Simulation summary

According to scalar-relativistic Hartree-Fock, an isolated neutral Sb–Bi atom pair (lowest electronic state found, head-on collision, by centre-of-mass energy) (remark: not checked against measurements; lacks spin-orbit coupling, which matters here) has a closest-approach distance at 1 eV of 2.297 Å, a closest-approach distance at 3 eV of 2.136 Å, a closest-approach distance at 10 eV of 1.885 Å, a closest-approach distance at 30 eV of 1.619 Å and a closest-approach distance at 100 eV of 1.315 Å. According to scalar-relativistic LDA, an isolated neutral B–Mg atom pair (lowest electronic state found, head-on collision, by centre-of-mass energy) (remark: not checked against measurements) has a closest-approach distance at 1000 eV of 0.2468 Å and a closest-approach distance at 3000 eV of 0.1329 Å.